DFT results

Formula, Case, Theory, Remark, "r(Ge-F) at the TS, bond formed [Å]", "r(Si-H) at the TS, bond formed [Å]", "Fluorine-hydrogen distance in the transition-state geometry, for the bond that breaks [Å]", "Germanium-silicon distance in the transition-state geometry, for the bond that breaks [Å]", Lower bound on the imaginary-mode wavenumber of the transition state [1/cm]
"Si0.5Ge0.5(100)-(2×1), with one F on each dimer atom", "etch step (*Si)GeF3 + HF(g) → *SiH + GeF4(g) (HF breaking the last Ge-Si back bond; once the site has reacted with 2 F2), 1.22 nm² cell, Ge site starting with 1.70, 1.74 and 1.75 Å bonds to F and one 2.38 Å bond to Si", r2SCAN+rVV10, one random arrangement of the alloy, 2.06, 1.78, 1.27, 2.70, 1070